Calculated properties

With PBEsol, we obtain for Li2Si in R-3m, #166 (-3% strain along the [0001] axis, no transverse cell relaxation) a density of states within about 0.2 eV of the Fermi level of 0.192 states/eV per atom, an energy relative to the unstrained cell of 4.953 meV/atom and a uniaxial stress, positive in tension of -3.350 GPa.